{"formula": "rhombohedral PbS", "sg": "R-3m", "xc": "rev-vdW-DF2, with faces that a learned potential relaxed and DFT didn't", "formation energy of a 5 nm particle, from slabs that a learned potential relaxed and DFT didn't [eV per atom]": -0.468}
{"formula": "R8 Sn", "sg": "R-3", "xc": "PBEsol, with faces that a learned potential relaxed and DFT didn't", "formation energy of a 5 nm particle, from slabs that a learned potential relaxed and DFT didn't [eV per atom]": 0.225}
{"formula": "perovskite BiSrO3", "xc": "r2SCAN, with faces that a learned potential relaxed and DFT didn't", "formation energy of a 5 nm particle, from slabs that a learned potential relaxed and DFT didn't [eV per atom]": -1.891}
{"formula": "triclinic MnMgCsSbO6", "sg": "P-1", "xc": "PBEsol, with faces that a learned potential relaxed and DFT didn't", "formation energy of a 5 nm particle, from slabs that a learned potential relaxed and DFT didn't [eV per atom]": -1.802}
{"formula": "tetragonal La3O", "sg": "I4/mmm", "xc": "r2SCAN, with faces that a learned potential relaxed and DFT didn't", "formation energy of a 5 nm particle, from slabs that a learned potential relaxed and DFT didn't [eV per atom]": -1.289}
{"formula": "trippkeite CuAs2O4", "xc": "r2SCAN+U, with faces that a learned potential relaxed and DFT didn't", "formation energy of a 5 nm particle, from slabs that a learned potential relaxed and DFT didn't [eV per atom]": -1.173}
{"formula": "hexagonal PtSrSb", "sg": "P-6m2", "xc": "r2SCAN+rVV10, with faces that a learned potential relaxed and DFT didn't", "formation energy of a 5 nm particle, from slabs that a learned potential relaxed and DFT didn't [eV per atom]": -0.862}
{"formula": "tetragonal Pd3K2Ge3", "sg": "P4/nmm", "xc": "r2SCAN+rVV10, with faces that a learned potential relaxed and DFT didn't", "formation energy of a 5 nm particle, from slabs that a learned potential relaxed and DFT didn't [eV per atom]": -0.274}
{"formula": "orthorhombic Ga2GeO5", "sg": "Pnnm", "xc": "r2SCAN, with faces that a learned potential relaxed and DFT didn't", "formation energy of a 5 nm particle, from slabs that a learned potential relaxed and DFT didn't [eV per atom]": -1.877}
{"formula": "LiCo2Ni", "sg": "Immm", "xc": "r2SCAN, with faces that a learned potential relaxed and DFT didn't", "formation energy of a 5 nm particle, from slabs that a learned potential relaxed and DFT didn't [eV per atom]": 0.225}
{"formula": "trigonal Ti36GaO18", "sg": "P3m1", "xc": "r2SCAN, with faces that a learned potential relaxed and DFT didn't", "formation energy of a 5 nm particle, from slabs that a learned potential relaxed and DFT didn't [eV per atom]": -1.766}
{"formula": "KTlLa4O4Te3", "sg": "Cmmm", "xc": "r2SCAN, with faces that a learned potential relaxed and DFT didn't", "formation energy of a 5 nm particle, from slabs that a learned potential relaxed and DFT didn't [eV per atom]": -2.579}
{"formula": "CsCuSnSe3", "sg": "Cmcm", "xc": "r2SCAN+rVV10, with faces that a learned potential relaxed and DFT didn't", "formation energy of a 5 nm particle, from slabs that a learned potential relaxed and DFT didn't [eV per atom]": -0.604}
{"formula": "cubic CuKTe", "sg": "P213", "xc": "PBEsol, with faces that a learned potential relaxed and DFT didn't", "formation energy of a 5 nm particle, from slabs that a learned potential relaxed and DFT didn't [eV per atom]": -0.413}
{"formula": "orthorhombic TaCaK2As3", "sg": "Pnma", "xc": "r2SCAN, with faces that a learned potential relaxed and DFT didn't", "formation energy of a 5 nm particle, from slabs that a learned potential relaxed and DFT didn't [eV per atom]": -0.625}
{"formula": "orthorhombic ZnAs2O4", "sg": "Pnma", "xc": "r2SCAN+rVV10, with faces that a learned potential relaxed and DFT didn't", "formation energy of a 5 nm particle, from slabs that a learned potential relaxed and DFT didn't [eV per atom]": -1.340}
{"formula": "rhombohedral MgSeO4·2H2O", "sg": "R3", "xc": "r2SCAN, with faces that a learned potential relaxed and DFT didn't", "formation energy of a 5 nm particle, from slabs that a learned potential relaxed and DFT didn't [eV per atom]": -1.262}
{"formula": "Rb3Li3Fe2F12", "sg": "Ia-3d", "xc": "r2SCAN+U, with faces that a learned potential relaxed and DFT didn't", "formation energy of a 5 nm particle, from slabs that a learned potential relaxed and DFT didn't [eV per atom]": -2.879}
{"formula": "cubic ordered Cd0.25Zn0.75Se", "sg": "P-43m", "xc": "r2SCAN+rVV10, with faces that a learned potential relaxed and DFT didn't", "formation energy of a 5 nm particle, from slabs that a learned potential relaxed and DFT didn't [eV per atom]": -0.684}
{"formula": "K2BaAl3Si3", "sg": "P63/mcm", "case": "face: (0 0 1)", "xc": "r2SCAN, with faces that a learned potential relaxed and DFT didn't", "formation energy of a 5 nm particle, from slabs that a learned potential relaxed and DFT didn't [eV per atom]": -0.041}
{"formula": "tetragonal Sr3SiO5", "sg": "I4/mcm", "case": "face: (0 0 1)", "xc": "r2SCAN, with faces that a learned potential relaxed and DFT didn't", "formation energy of a 5 nm particle, from slabs that a learned potential relaxed and DFT didn't [eV per atom]": -3.080}
{"formula": "trigonal SnGe6As", "sg": "P-3m1", "xc": "r2SCAN+rVV10, with faces that a learned potential relaxed and DFT didn't", "formation energy of a 5 nm particle, from slabs that a learned potential relaxed and DFT didn't [eV per atom]": 0.142}
{"formula": "tetragonal Ga6Hg3PdRh6", "sg": "P4/mmm", "xc": "r2SCAN, with faces that a learned potential relaxed and DFT didn't", "formation energy of a 5 nm particle, from slabs that a learned potential relaxed and DFT didn't [eV per atom]": -0.357}
{"formula": "V5As4", "sg": "I4/m", "xc": "r2SCAN, with faces that a learned potential relaxed and DFT didn't", "formation energy of a 5 nm particle, from slabs that a learned potential relaxed and DFT didn't [eV per atom]": -0.416}
{"formula": "cubic ordered Zr0.5Ti0.5N", "sg": "Fd-3m", "xc": "r2SCAN, with faces that a learned potential relaxed and DFT didn't", "formation energy of a 5 nm particle, from slabs that a learned potential relaxed and DFT didn't [eV per atom]": -1.705}
{"formula": "rhombohedral SnLa2SrF4", "sg": "R-3m", "xc": "r2SCAN, with faces that a learned potential relaxed and DFT didn't", "formation energy of a 5 nm particle, from slabs that a learned potential relaxed and DFT didn't [eV per atom]": -3.136}
{"formula": "tetragonal NaB4P5", "sg": "P-4m2", "xc": "r2SCAN, with faces that a learned potential relaxed and DFT didn't", "formation energy of a 5 nm particle, from slabs that a learned potential relaxed and DFT didn't [eV per atom]": -0.303}
{"formula": "hexagonal AlCd3Ag2", "sg": "P63/mmc", "case": "face: (0 0 1)", "xc": "r2SCAN+rVV10, with faces that a learned potential relaxed and DFT didn't", "formation energy of a 5 nm particle, from slabs that a learned potential relaxed and DFT didn't [eV per atom]": 0.108}